Computed values

Ag2PbSe2O8 in #166 | r2SCAN | volumetric mass density: 6.523 g/cm³ | mean nearest-neighbour distance: 1.859 angstrom | a-axis lattice constant: 5.579 angstrom | c-axis length: 20.08 angstrom | average of the 10 shortest interatomic distances from the Ag site: 2.760 angstrom